Experimentally, BN (cubic, F-43m) has an electron affinity of -0.3 eV. We ran DFT (LDA) on the (11-20) facet of wurtzite BN (3.8 Å thick film) and found that its electron affinity is 4.44 eV.
We ran LAK on the (1 0 0) facet of rutile GeO2 (9.0 Å thick film) and found that its electron affinity is 6.21 eV.
When a 2D sheet of Sn2S3Se is calculated with DFT (LDA), the electron affinity is 5.51 eV.
When the (0 1 0) facet of In3P2As (No. 44) (19.2 Å thick film) is calculated with RPBE, the electron affinity is 4.30 eV.
We ran DFT-PBE on a 2D sheet of Ge2PBr (with +2% equibiaxial strain applied in the sheet plane) and found that its electron affinity is 4.66 eV.
We ran DFT-PBEsol on the (0 1 0) facet of Sc2TiSiO7 (No. 8) (4.4 Å thick film) and found that its electron affinity is 2.06 eV.
When the (11-20) facet of Ca3SSe2 (No. 187) (10.2 Å thick film) is calculated with DFT-PBE, the electron affinity is 2.46 eV.
We ran revPBE+D3(BJ) on a 2D sheet of PbSnO2 (No. 129) (layer count 3) (remark: doubtful) and found that its electron affinity is 2.22 eV.
When a 2D sheet of WMo2S6 (No. 8) (1 layer thick) is calculated with DFT (LDA), the electron affinity is 4.37 eV.
We ran PBE0@PBE on the (0 1 0) facet of sinoite (Si2N2O) (8.3 Å thick film) and found that its electron affinity is 2.66 eV.
We ran PBE+SOC on a 2D sheet of V3ReS8 and found that its electron affinity is 5.80 eV.
We ran DFT-PBE on the (010) surface of Bi4PO4Cl (C2/m) (3.9 Å film) and found that its electron affinity is 3.41 eV.
We ran DFT (r2SCAN) on the (1 0 0) facet of BaBiO2Cl (No. 63) (5.8 Å thick film) and found that its electron affinity is 3.30 eV.
When AlAs (F-43m) is measured, the electron affinity is 3.56 eV. When the (1 1 0) facet of AlAs (10.0 Å thick film) is calculated with DFT-PBEsol, the electron affinity is 4.66 eV.
We ran DFT-PBEsol on a thin (110)-oriented layer of InSb (approximately 9 Å thick, with P on the outermost Sb sites) and found that its electron affinity is 4.46 eV.
We ran HSE06@PBE on the (0 1 0) facet of Cd3Se2S (No. 36) (3.7 Å thick film) and found that its electron affinity is 3.60 eV.